First-principles data

TaCoIrPt in Pmmm by r²SCAN => 5d-projected local density of states at the Fermi level per eV per tantalum atom 0.33, 3d-projected local density of states at the Fermi level per eV per cobalt atom 0.38, 5d-projected local density of states at the Fermi level per eV per iridium atom 0.19, 5d-projected local density of states at the Fermi level per eV per platinum atom 0.17
Rh$_{4}$CuGe$_{2}$ in R$\bar{3}$m by r²SCAN => 4d-projected local density of states at the Fermi level per eV per rhodium atom 0.57, 3d-projected local density of states at the Fermi level per eV per copper atom 0.31, 4s-projected local density of states at the Fermi level per eV per germanium atom 0.036, 4p-projected local density of states at the Fermi level per eV per germanium atom 0.14